Simulation summary

At the r²SCAN level, Cu3Mo2O8(OH)2 (space group P-1) shows an offset of the first spectral maximum above the first inflection of 1.4 eV.
According to r²SCAN, GdAlO3 perovskite has an offset of the first spectral maximum above the first inflection of 3.0 eV.
At the r²SCAN level, La2Cu2O5 (space group Pbam) shows an offset of the first spectral maximum above the first inflection of 0.6 eV.
At the r²SCAN level, CuMnVO4 (space group Cmcm) shows an offset of the first spectral maximum above the first inflection of 0.6 eV.